Computed values

ordered In1.5Al1.5NAs2 (P3m1), S-for-As substitution (site 3 of 4), 1-in-12 replacement by r2SCAN+SOC (remark: doubtful: it includes the strain energy of another functional's geometry) → substitution energy E_sub -0.83 eV
NbMoCr4 (F-43m), V substituting for Mo, 1 in 4 by TPSS (remark: doubtful: it includes the strain energy of another functional's geometry) → substitution energy E_sub -0.13 eV
Mo3B2 (P4/mbm), Pd-for-Mo substitution (6-fold site), 1-in-18 replacement by DFT-r2SCAN → substitution energy E_sub 1.83 eV
Ni6Ca2GeC (R-3m), Ag-for-Ni substitution, 1-in-24 replacement by DFT (LDA) (remark: doubtful: it includes the strain energy of another functional's geometry) → substitution energy E_sub 1.14 eV
InNa5S4 (P21/m), Sn-for-In substitution, 1-in-4 replacement by DFT-PBEsol → substitution energy E_sub 1.15 eV
SnTi3O8 (P2), P-for-O substitution (site 2 of 4), 1-in-16 replacement by DFT-r2SCAN → substitution energy E_sub 7.05 eV
6R-tantalum disulfide, Te-for-Ta substitution (site 2 of 2), 1-in-8 replacement by rVV10 → substitution energy E_sub 4.70 eV
ordered Mg0.5Zn0.5La2 (P4/mmm), Sn-for-Mg substitution, 1-in-4 replacement by BLYP (remark: doubtful: it includes the strain energy of another functional's geometry) → substitution energy E_sub -0.98 eV